Computed values

- amorphous phase of InGaZnO<sub>4</sub> (270 K/ps quench), In atom (neighbours O at 2.09, 2.11, 2.20, 2.20 and 2.27 Å; nearest metal Ga at 2.97 Å; 6.0 Å from the defect) at an O vacancy holding one H (charge 0; as H on metal; the missing O was bonded to 2 In, 1 Ga and 1 Zn; nearest metals In at 2.1 Å, Zn at 2.2 Å, In at 2.3 Å, Ga at 3.2 Å and Ga at 3.4 Å): LAK on r2SCAN geometries (remark: a learned potential made the glass; it may ionize in a larger cell; this form is never the stable one in HSE06) l = 0 component of the spin population in the atom's PAW augmentation sphere 0.005 electrons, l = 1 projected spin population in the atom's PAW augmentation sphere 0.001 electrons, spin-up minus spin-down d occupation in the atom's PAW sphere 0.000 electrons